Mg2Cu3Si [R-3m] was studied in DFT-r2SCAN, where its nearest neighbours (Cu–Si) equals 2.42 Å and its nearest neighbours (Mg–Cu) equals 2.82 Å. ZrTi2Mn intermetallic [Immm] was studied in DFT-r2SCAN, where its elastic constant (C11) equals 262 GPa, its elastic constant (C12) equals 83.4 GPa, its elastic constant (C13) equals 70.9 GPa, its elastic constant (C22) equals 220 GPa, its elastic constant (C23) equals 87.3 GPa and its elastic constant (C33) equals 228 GPa. copper germanide (Cu6Ge5) [C2/c] was studied in DFT-r2SCAN, where its electrons per atom (filled shells, Cu 3d) equals 9.7, its band centre from the Fermi level (filled shells, Cu 3d) equals -3.78 eV, its electrons per atom (filled shells, Ge 4s) equals 1.6, its band centre from the Fermi level (filled shells, Ge 4s) equals -8.51 eV, its electrons per atom (filled shells, Ge 4p) equals 2.9 and its band centre from the Fermi level (filled shells, Ge 4p) equals -3.69 eV. Within DFT-r2SCAN, Ca3ScZn4 [P4/mmm] is found to have a volume of 23 Å³/atom. Within DFT-r2SCAN, Y2CuAu3Al4 intermetallic [P-4m2] is found to have an interband ε2 (3 eV) of 8.3 and an interband ε2 (5 eV) of 7.4. Within r2SCAN+rVV10, rubidium barium uranium selenide (RbBaUSe4) [I4mm] is found to have a mean electron effective mass of 3.70 m_e. Within DFT-r2SCAN, manganese cobalt copper germanide (MnCoCuGe2) [Pmma] is found to have a formation energy of -0.1 eV/atom. Within DFT-r2SCAN, the 99Ru Mössbauer spectrum of Ta2RuPt6 [C2/m] is found to have an isomer shift against Ru metal (Ru) of -0.24 mm/s, a quadrupole coupling (Ru) of -0.38 mm/s, a field gradient Vzz (Ru) of -4.90 ×10²¹ V/m² and a field gradient's asymmetry (Ru) of 0.39. Within DFT-r2SCAN, Y3MnNi8 [R3m] is found to have a volume of 14 Å³/atom. KPO2NH [R-3] was studied in DFT-r2SCAN, where its gap slope with pressure equals 124 meV/GPa, its calculated gap slope with log volume equals -4.43 eV, its calculated least direct gap slope with log volume equals -4.57 eV and its hydrostatic bulk modulus equals 35.7 GPa. barium lanthanum manganese sulfide (BaLa2MnS5) [I4/mcm] was studied in DFT-r2SCAN, where its elastic constant (C11) equals 98.8 GPa, its elastic constant (C12) equals 42.8 GPa, its elastic constant (C13) equals 36.9 GPa, its elastic constant (C33) equals 102 GPa, its elastic constant (C44) equals 30.8 GPa and its elastic constant (C66) equals 36.6 GPa. Within DFT-HSE06, lithium manganese titanium oxide (Li2MnTiO4) [I-4m2] is found to have a sizes of the largest moments within atomic spheres (Mn) of 4.07 μB. scandium nickel boride (ScNiB2) [Pnma] was studied in DFT-r2SCAN, where its plasma frequency equals 3.45 eV, its rms Fermi velocity equals 3.71 ×10⁵ m/s, its resistivity times mean free path equals 16.3 ×10⁻¹⁶ Ω m², its lowest plasma frequency equals 3.19 eV, its highest plasma frequency equals 3.90 eV and its resistivity times mean free path along best axis equals 11.3 ×10⁻¹⁶ Ω m². Within DFT-r2SCAN, Zr2Zn intermetallic [I4/mcm] is found to have a field gradient Vzz (Zr) of 7.45 ×10²¹ V/m², a field gradient's asymmetry (Zr) of 0.84, a quadrupole coupling size (Zr) of 31.7 MHz, a highest NQR line (Zr) of 8.60 MHz, a field gradient Vzz (Zn) of 4.32 ×10²¹ V/m² and a field gradient's asymmetry (Zn) of 0.00. Within DFT-r2SCAN, CaTa4O11 [P6322] is found to have a bulk over shear modulus of 3.32, a longitudinal sound speed of 5.91 km/s, a transverse sound speed of 2.74 km/s, a mean sound speed of 3.09 km/s, a Debye temperature of 392 K and a minimum lattice thermal conductivity of 1.2 W/(m K). Within r2SCAN+U shifted to the HSE06 gap, potassium indium molybdenum fluoride (K2InMoF6) [Pmmn] is found to have a refractive index at long wavelengths of 1.61, an electronic permittivity of 2.59, a refractive index at 589 nm of 1.66, a birefringence at long wavelengths of 0.056, a birefringence at 589 nm of 0.084 and a Abbe number of 16. Sc5AgIn6 intermetallic [Immm] was studied in DFT-r2SCAN, where its largest spin moment within a sphere equals 0.44 μB. Within DFT-r2SCAN, ZrZn11Ga [C2/m] is found to have a plasma frequency of 4.97 eV, a rms Fermi velocity of 7.54 ×10⁵ m/s, a resistivity times mean free path of 17.0 ×10⁻¹⁶ Ω m², a lowest plasma frequency of 4.70 eV, a highest plasma frequency of 5.42 eV and a resistivity times mean free path along best axis of 14.3 ×10⁻¹⁶ Ω m². barium yttrium sulfide (BaY2S4) [Cmcm] was studied in r2SCAN+rVV10, where its formation energy equals -2.5 eV/atom. Within DFT-r2SCAN, LaAg2Zn3 [Cmcm] is found to have a width of hyperbolic range of 0.00 eV and a mean interband ε2 from 800 to 2500 nm of 42. Ba2LaAg2TaO8 [P4/mmm] was studied in DFT-HSE06, where its calculated band gap with spin-orbit coupling equals 0.00 eV. holmium manganese germanide (HoMnGe) [Pnma] was studied in DFT-r2SCAN, where its field gradient Vzz (Mn) equals 1.70 ×10²¹ V/m², its field gradient's asymmetry (Mn) equals 0.58, its quadrupole coupling size (Mn) equals 13.6 MHz, its highest NQR line (Mn) equals 3.86 MHz, its field gradient Vzz (Ge) equals 5.09 ×10²¹ V/m² and its field gradient's asymmetry (Ge) equals 0.24. gallium protactinium vanadium oxide (GaPaV2O8) [Cmmm] was studied in r2SCAN shifted to the HSE06 gap, where its refractive index at long wavelengths equals 2.27, its electronic permittivity equals 5.14, its refractive index at 589 nm equals 2.35, its birefringence at long wavelengths equals 0.180, its birefringence at 589 nm equals 0.209 and its Abbe number equals 19. Within DFT-HSE06, C12H28B10Si2 [C2/m] is found to have a calculated least direct gap of 5.41 eV and a calculated band gap with spin-orbit coupling of 5.41 eV.